Simulation summary

crystal & symmetry & case & functional & remark & result \\
\hline
Li$_3$LaAt$_6$ & C2 & neutral vacant At site (site 3 of 3), 30-atom cell & r²SCAN & - & mean outward relaxation of the nearest neighbours around the defect 0.028 Å; largest atomic shift in the host crystal 0.351 Å \\
MgSc$_3$Pt$_2$ & Pmc2$_1$ & neutral Mg on the Pt site (next to 4 Mg and 5 Sc), 24-atom cell, from the pure elements & MS-PBEl & doubtful: it includes the strain energy of another functional's geometry & ΔE$_f$ 3.45 eV \\